First-principles data

crystal, symmetry, case, functional, remark, result, experiment
HfS3, "P21/m, monoclinic", +1.5% uniaxial deformation along [010], HSE06+D3, -, calculated band gap 2.02 eV, "unstrained HfS3 (ZrSe3 type, P21/m): optical gap = 2.8 eV (optical absorption)"
ScLuCS, "R3m, rhombohedral", -, HSE06, without LO-TO splitting, maximum zone-center phonon frequency (no LO-TO splitting) 521 cm^-1, -